Simulation summary

Formula & System & Functional & Remark & Product Ge-F bond length (new bond) [Å] & Product Ge-H bond length (new bond) [Å] \\
\hline
F-covered Si$_{0.5}$Ge$_{0.5}$(100) surface (2×1, 1 F on each dimer atom) & etch step (*Ge)(*Si)GeF2 + HF(g) → (*Si)GeF3 + *GeH (HF breaking the Ge-Ge back bond; once the site has reacted with 1 F2), at the Ge that loses its 2.43 Å bond, starting from F at 1.72 and 1.78 Å, Si at 2.40 Å and Ge at 2.43 Å, 1.22 nm² surface cell & r2SCAN+rVV10 & one random arrangement of the alloy & 1.71 & 1.54 \\